Calculated properties

Task: estimate the r2SCAN result for Nd-doped tetragonal (P42/nmc) ZrO<sub>2</sub> with Nd on 18.8% of cation sites and compensating vacancies on 4.69% of O sites (stress-free, one quasi-random Zr26Nd6O61 cell) (remark: the same calculation in r2SCAN+rVV10 missed its lab check; the tetragonal cell is distorted, and is tetragonal only on average; nearer to cubic than to tetragonal).
Answer: one third of the trace of the static dielectric tensor at fixed strain 33.6, lowest principal clamped static permittivity ε^S 28.8, intermediate principal low-frequency dielectric constant at constant strain, ionic plus electronic 32.7 and largest principal low-frequency dielectric constant, clamped (fixed strain) 39.2

Q: What does rev-vdW-DF2 give for Rh_5 cluster on monolayer WS<sub>2</sub> (unreacted with the surface) (remark: the same calculation in r2SCAN+rVV10 missed its lab check; the flat form isn't level)?
A: The energy of the heaped or upright form less the flat-lying form is -0.64 eV.

Q: What does HISS give for a Si dangling bond (backed by two Si and one Ge, a centre of the Pb family) near the interface of SiO<sub>2</sub> layer on Si<sub>0.75</sub>Ge<sub>0.25</sub>(001) strained to match silicon in-plane (0.9 Å into the Si0.75Ge0.25 from interface 1, total charge 0, reaction: Si-H → bare Si + H in a nearby bond) (remark: one path at one site in one model; the products have a lower arrangement; the same calculation in HSE06 missed its lab check)?
A: The reaction energy, ΔE is 2.18 eV.

Task: estimate the RPBE on r²SCAN geometries result for Si vacancy (V<sub>Si</sub>) diffusion in Ti<sub>3</sub>SiC<sub>2</sub> (space group P6<sub>3</sub>/mmc, hexagonal) (self-diffusion) (remark: not checked against measurements; activation energies built on it missed their lab check).
Answer: activation energy for migration within the (001) plane 0.66 eV